Al(C2H5)3Cl* + RhCl2* → Al(C2H5)2Cl* + Rh(C2H5)Cl2* on RhAl(110) (Al/Rh termination) | rev-vdW-DF2 (remark: the saddle is only one stage's, and another may be higher; DFT didn't follow the whole path) | length of the breaking Al-C bond in the transition state: 2.22 angstrom | dTS(C-Rh), forming bond: 2.39 angstrom | magnitude of the imaginary frequency at the transition state in the rigid-slab approximation: 329 cm-1 | net Bader charge of the adsorbate at the transition state: -1.58 e | zero-point energy correction to the forward activation energy: -0.08 eV
reaction Al(EtCp)(CH3)2* → Al(EtCp)(CH3)* + CH3* on Al/Ir-terminated IrAl(110) | rev-vdW-DF2 | length of the breaking Al-C bond in the transition state: 3.58 angstrom | magnitude of the imaginary frequency at the transition state in the rigid-slab approximation: 95 cm-1 | net Bader charge of the adsorbate at the transition state: -0.10 e | zero-point energy correction to the forward activation energy: -0.06 eV